Computed values

| compound | space group | case | theory | remark | result |
|---|---|---|---|---|---|
| β-nickel monoaluminide | - | P = 12 GPa | PBE+D2 | - | density of states within about 0.2 eV of the Fermi level 0.386 states/eV per atom; mean Fermi velocity 7.664 10⁵ m/s |
| rhombohedral CHfSiW | R3m | uniaxial strain ∥ [1-100]: +1% | WC | - | density of states within about 0.2 eV of the Fermi level 0.367 states/eV per atom; mean Fermi velocity 3.865 10⁵ m/s |
| hexagonal zirconium(III) nitride | P6₃/mmc | (11-20)-plane biaxial strain: -1.5%, cell clamped out of plane | SCAN | - | density of states within about 0.2 eV of the Fermi level 0.246 states/eV per atom; energy relative to the unstrained cell 11.44 meV/atom; mean in-plane stress, positive in tension -10.38 GPa |
| orthorhombic AsPTa₂ | Imm2 | (001)-plane biaxial strain: -3%, cell clamped out of plane | PBE+SOC | - | density of states within about 0.2 eV of the Fermi level 0.114 states/eV per atom |
| tetragonal sodium iron arsenide | P4/nmm | biaxial ε∥ = +1.2%, (001) plane | PBE | - | density of states within about 0.2 eV of the Fermi level 0.492 states/eV per atom |
| Ta2WCN2 | Pm | +2.4% uniaxial strain along [001] | r²SCAN | - | density of states within about 0.2 eV of the Fermi level 0.134 states/eV per atom; energy relative to the unstrained cell 8.518 meV/atom; uniaxial stress, positive in tension 10.16 GPa |
| Bi3Se4 | R-3m | +0.8% uniaxial strain along [11-20] | revPBE+D3(BJ) | - | density of states within about 0.2 eV of the Fermi level 0.399 states/eV per atom |
| trigonal HfN₃TiV | P3m1 | - | PBE | - | density of states within about 0.2 eV of the Fermi level 0.462 states/eV per atom |
| monoclinic In₂Ni₃Sb₂ | C2/m | - | PBEsol | - | density of states within about 0.2 eV of the Fermi level 0.420 states/eV per atom |
| hexagonal NbS₄W | P-6m2 | - | vdW-DF-cx | - | density of states within about 0.2 eV of the Fermi level 0.425 states/eV per atom |
| monoclinic CoGeLi₂O₄ | P2/m | uniaxially strained by +2% along [010], zero transverse strain | PBEsol | doubtful | density of states within about 0.2 eV of the Fermi level 0.369 states/eV per atom |
| hexagonal nickel monoboride | P6₃/mmc | - | WC | - | density of states within about 0.2 eV of the Fermi level 0.549 states/eV per atom; mean Fermi velocity 3.935 10⁵ m/s |